Calculated properties

GGA-PBEsol run on AlCu4Ca2Ge3 (space group C222), substitutional Au impurity at the Cu site (Au_{Cu}) (site 3 of 3), 1/12 substitution finished: substitution energy = -0.52 eV
MACE-MPA-0 (machine-learned potential) run on Rh7Ir (space group Fm-3m), substitutional Co impurity at the Ir site (Co_{Ir}), 1/4 substitution finished: substitution energy = 0.20 eV
r2SCAN+SOC run on Ir, substitutional Mo impurity (Mo_{Ir}), 1/27 substitution finished: substitution energy = -1.56 eV
GGA-PBEsol run on MoTaSi (space group P-62m), substitutional As impurity at the Si site (As_{Si}) (6-fold site), 1/9 substitution finished: substitution energy = 0.69 eV
vdW-DF-cx run on tetragonal SiS2, substitutional Bi impurity at the Si site (Bi_{Si}), 1/16 substitution (remark: doubtful: it includes the strain energy of another functional's geometry) finished: substitution energy = 2.87 eV
r2SCAN+SOC run on Zr2Hf3CN4 (space group I4mm), substitutional P impurity at the C site (P_{C}), 1/5 substitution (remark: doubtful: it includes the strain energy of another functional's geometry) finished: substitution energy = 1.81 eV
HSE run on InNiRuZr (space group F-43m), substitutional Sc impurity at the Zr site (Sc_{Zr}), 1/8 substitution finished: substitution energy = -0.23 eV
r²SCAN run on ZnHf2 (space group I4/mmm), substitutional Ta impurity at the Hf site (Ta_{Hf}), 1/18 substitution finished: substitution energy = 0.66 eV
HSE run on In2Cu4TiMg (space group P4/mmm), substitutional Sc impurity at the Ti site (Sc_{Ti}), 1/4 substitution (remark: doubtful: it includes the strain energy of another functional's geometry) finished: substitution energy = -0.84 eV
PET-MAD-S 1.6 (machine-learned potential) run on AlYMg (space group P31m), substitutional Sn impurity at the Al site (Sn_{Al}) (next to 3 Mg and 6 Y), 1/9 substitution finished: substitution energy = -1.13 eV
GGA-PBEsol run on Ga4InCu3Y2 (space group C222), substitutional Al impurity at the Ga site (Al_{Ga}) (site 1 of 3), 1/12 substitution finished: substitution energy = 0.00 eV
GGA-PBEsol run on ordered Ga0.8Al0.2N (space group Imm2), substitutional O impurity at the N site (O_{N}) (next to 4 Ga), 1/25 substitution finished: substitution energy = -0.78 eV